First-principles data

According to VASP (PBE), TiN on 2.1 nm HfO2 and 0.5 nm SiO2, cap plane with 1 Y, oxygen plane with 3 N, contact plane with 4 Mo has a threshold gate voltage of 0.491 V, a common logarithm of the gate leakage current per unit area of -5.08 A/cm², a 2D carrier density in the channel of 3.40 10¹²/cm² and an effective WF of 4.69 eV.
According to VASP (PBE), HfN/HfO2/SiO2 (t_HfO2 = 2.6 nm, t_SiO2 = 0.5 nm, O plane with 2 C + 1 N, 2nd plane with 1 C + 3 vac.) has a threshold gate voltage of -0.0764 V, a common logarithm of the gate leakage current per unit area of -4.51 A/cm² and an effective WF of 4.13 eV.
At the DFT code (PBE) level, the TiC/HfO2 (2.8 nm)/SiO2 (0.4 nm) stack with 1 Sc in the cap plane, 3 N in the O plane and 4 Ta in the contact plane shows a threshold gate voltage of -0.129 V, a 2D carrier density in the channel of 14.6 10¹²/cm², an effective WF of 4.08 eV and an interfacial separation energy of 6.54 J/m2.
At the DFT code (LDA) level, the TaC/1.2 nm HfO2/0.4 nm SiO2 gate stack (cap plane: 1 Ta, O plane: 3 C) shows a threshold gate voltage of 0.143 V, a 2D carrier density in the channel of 13.5 10¹²/cm², an effective WF of 4.33 eV and an interfacial separation energy of 9.10 J/m2.
At the drift-diffusion with the PBEsol/HSE06 barrier level, WC on 2 nm HfO2 and 0.4 nm SiO2, cap plane with 1 Sc, oxygen plane with 3 N shows a threshold gate voltage of 0.370 V and a 2D carrier density in the channel of 6.33 10¹²/cm².